Calculated properties

According to r2SCAN+rVV10, hexagonal zinc scandium selenide (ZnSc<sub>2</sub>Se<sub>4</sub>) (P6<sub>3</sub>mc) has a bulk modulus of 69 GPa.

According to r2SCAN+U, Mn2TiO6 (P42/mnm) has a bulk modulus of 241 GPa.